According to r2SCAN+rVV10, WC (11-20) (P-6m2) on a Cu (111) (Fm-3m) substrate, lattice match 2 has a W<sub>sep</sub> of 3.53 J/m^2, a shortest film–substrate distance of 1.98 angstrom and a V<sub>CPD</sub> of -0.265 eV.
At the r2SCAN+rVV10 level, P6/mmm LaGa2(10-12) on Fm-3m LiH(100) (remark: this method failed a lab check: work of separation) shows a W<sub>sep</sub> of 0.682 J/m^2.